Computed values

crystal & case & method & remark & result \\
\hline
β-Si$_3$N$_4$(0001) (NH$_2$: 6.0 nm⁻², NH: 6.0 nm⁻²) & band of the N-H stretch of weakly hydrogen-bonded NH2 bonded to Si (one mode per cell) at the reacting site after the step N-H* + HfI4 → N-HfI3* + HI, supercell cross-section 1.5 nm² & r2SCAN+rVV10 & the product may have lower forms & mean bond length ⟨r⟩ of the stretching bonds 1.016 angstrom; Cartesian force constant of the bonded pair projected onto the bond axis 40.1 eV/Å² \\
hydroxylated bixbyite In$_2$O$_3$(111) with 3.4 bridging OH/nm² & reaction O-H* + WF6 → O-WF5* + HF (first ligand exchange), periodic surface cell, 1.78 nm² & transition-state theory on RPBE//r2SCAN+rVV10 & r2SCAN+rVV10 missed its lab check on barriers; other bonds change too & log10 of the rate constant in s⁻¹ from the adsorbed state at 100 °C 10.8; log10 of the rate constant in s⁻¹ from the adsorbed state at 200 °C 11.2; log10 of the rate constant in s⁻¹ from the adsorbed state at 300 °C 11.5; log10 of the rate constant in s⁻¹ from the adsorbed state at 400 °C 11.7 \\